Calculations on Ba3PbCu4Te8 (I4mm) with HSE06 yield a computed bandgap of 0.0 eV.
Calculations on TbNi2B2C(100) surface (I4/mmm) (film 5.2 angstroms in thickness) with HSE12 yield a computed bandgap of 0.0 eV.
Calculations on FeRuGa (Pm) with r2SCAN yield a computed bandgap of 0.0 eV.
Calculations on MoRu6(001) surface (C2/m) (film 11.9 angstroms in thickness) with r²SCAN+SOC yield a computed bandgap of 0.0 eV.
With HISS, we obtain for SrCaScAg4Ge3 (I2_12_12_1) a computed bandgap of 0.0 eV.
Calculations on Sc4Rh2Ga(0001) surface (R-3m) (film 14.5 angstroms in thickness) with LDA yield a computed bandgap of 0.0 eV.
Calculations on K2LiGaP2 (Ibam) with HSE06 yield a computed bandgap of 2.3 eV.
With HSE06, we obtain for Cr3B2 (P4/mbm) a computed bandgap of 0.0 eV. Experiment gives Cr3B2 (phase not stated) a band gap of 0 eV (metallic, no gap).
Calculations on an atomically thin sheet of Bi2Sb4S4Te5 (Cm) (1L) with rVV10 yield a computed bandgap of 0.6 eV.
Calculations on scheelite-type NaReO4(001) surface (film 5.8 angstroms in thickness) with HSE06@PBE yield a computed bandgap of 5.4 eV.
Calculations on a sheet of SnGeS2Se2 (P21/m) (1 layer) with HISS yield a computed bandgap of 1.4 eV.
Calculations on TaPd2Cu (P4/mmm) with HSE06 yield a computed bandgap of 0.0 eV.
With r2SCAN, we obtain for Y7Ir2Te2 (Imm2) a computed bandgap of 0.0 eV.
With r2SCAN, we obtain for ScCuOS(11-20) surface (R-3m) (film 7.2 angstroms in thickness) a computed bandgap of 1.3 eV.
Calculations on the (001) surface of Ag4SnSe5 (I4/m) (10.9 Å film) with HISS yield a computed bandgap of 0.0 eV.
With PBEsol, we obtain for a (010) thin film of KCNS (thickness ≈ 13 Å, Se substituted for the outermost S) a computed bandgap of 4.0 eV.
With PBEsol, we obtain for Mg2Pd3Sn2(11-20) surface (R3m) (film 4.5 angstroms in thickness) a computed bandgap of 0.0 eV.
With HSEsol+SOC, we obtain for Sc2Pd2Pb (P4/mbm) a computed bandgap of 0.0 eV.
Calculations on Y3Ge2(100) surface (P4/mbm) (film 7.5 angstroms in thickness) with HSE06 yield a computed bandgap of 0.0 eV.
With PBEsol, we obtain for the (001) surface of Ta4Nb (I4/m) (9.8 Å film) a computed bandgap of 0.0 eV.
Calculations on Nb12SeS3 (Fm-3) with LDA yield a computed bandgap of 0.0 eV.
With HSE06, we obtain for Ru2CoNi(11-20) surface (P-6m2) (film 7.8 angstroms in thickness) a computed bandgap of 0.0 eV.
Calculations on Mg2Sn3O8 (C2/m) with evGW0@r²SCAN yield a computed bandgap of 4.9 eV.
With PBEsol, we obtain for Zr3Pt2AuAl3(10-10) surface (P-62m) (film 17.7 angstroms in thickness) a computed bandgap of 0.0 eV.
Calculations on the (001) surface of BaLa2SnO6 (P21/c) (8.7 Å film) with HISS yield a computed bandgap of 4.3 eV.
Calculations on PdFeOTe(101) surface (P4/nmm) (film 7.0 angstroms in thickness) with PBEsol yield a computed bandgap of 0.0 eV.
Calculations on an atomically thin sheet of Mn3PtS8 (R-3m) (1L) with HISS yield a computed bandgap of 0.9 eV.
Calculations on BaPbCl4(101) surface (P4/mmm) (film 8.2 angstroms in thickness) with HSE06 yield a computed bandgap of 4.4 eV.
With HSE06, we obtain for a (10-10) film of K2AlF6 (about 10 Å thick (on the ordered crystal's own axes), with Cs for the outermost K) a computed bandgap of 0.0 eV.
Calculations on the (010) surface of EuIrSn2 (Cmcm) (11.0 Å film) with HSE06 yield a computed bandgap of 0.0 eV.
Calculations on Ba3In2Ge4(110) surface (C2/m) (film 8.4 angstroms in thickness) with HSE06 yield a computed bandgap of 0.2 eV.
Calculations on the (100) surface of Ni3Si (I4/mmm) (7.0 Å film) with HSE03 yield a computed bandgap of 0.0 eV. When bulk Ni3Si (Pm-3m) is measured, the band gap is 0 eV (metallic, no gap).